CSi3 in R3m, rhombohedral by r²SCAN → D(E) averaged from about 0.2 eV below to about 0.2 eV above EF 0.195 states/eV per atom, Fermi-surface average of vF 7.747 10⁵ m/s
Ag5CuSn2 in Pmm2, orthorhombic by PW91 → D(E) averaged from about 0.2 eV below to about 0.2 eV above EF 0.271 states/eV per atom
MnFe3 in C2/m by PBE (remark: doubtful) → D(E) averaged from about 0.2 eV below to about 0.2 eV above EF 1.345 states/eV per atom, Fermi-surface average of vF 2.478 10⁵ m/s, spin polarization near the Fermi level 11.42 %, maximum spin magnetic moment on a single atom 1.858 Bohr magnetons
Ga in Fm-3m by PBE+D3 → D(E) averaged from about 0.2 eV below to about 0.2 eV above EF 0.410 states/eV per atom, total energy with respect to the Cmce structure 15.37 meV/atom
ScTaO2 in Pnnm by PBEsol → D(E) averaged from about 0.2 eV below to about 0.2 eV above EF 0.301 states/eV per atom
1H-CaAlSi in P-6m2, +1.5% biaxial strain in the (0001) plane by r²SCAN → D(E) averaged from about 0.2 eV below to about 0.2 eV above EF 0.316 states/eV per atom, Fermi-surface average of vF 6.986 10⁵ m/s, strain-induced change in total energy 5.975 meV/atom, average in-plane normal stress (+ tensile, − compressive) 2.955 GPa
Ta2W2C3N in Fmm2, orthorhombic, ε_biax = -4.5% in the (001) plane, all other strains zero by PBE → D(E) averaged from about 0.2 eV below to about 0.2 eV above EF 0.333 states/eV per atom, strain-induced change in total energy 137.4 meV/atom, average in-plane normal stress (+ tensile, − compressive) -49.56 GPa
half-Heusler MgCuSn by PW91 → D(E) averaged from about 0.2 eV below to about 0.2 eV above EF 0.352 states/eV per atom, Fermi-surface average of vF 9.725 10⁵ m/s
Ag5Ge2 in R-3m, rhombohedral by PBEsol → D(E) averaged from about 0.2 eV below to about 0.2 eV above EF 0.319 states/eV per atom
TiMo in Cmmm, +1.2% shear strain between [100] and [010] by AM05 → D(E) averaged from about 0.2 eV below to about 0.2 eV above EF 1.163 states/eV per atom, Fermi-surface average of vF 4.560 10⁵ m/s, strain-induced change in total energy 0.345 meV/atom, shear stress τ 0.631 GPa
HgSnSTe in Amm2, orthorhombic by LDA → D(E) averaged from about 0.2 eV below to about 0.2 eV above EF 0.283 states/eV per atom, Fermi-surface average of vF 7.039 10⁵ m/s
In3Sn in Cmmm, orthorhombic, biaxially strained by +1.5% in the (010) plane by r²SCAN → D(E) averaged from about 0.2 eV below to about 0.2 eV above EF 0.446 states/eV per atom, strain-induced change in total energy 2.863 meV/atom, average in-plane normal stress (+ tensile, − compressive) 1.149 GPa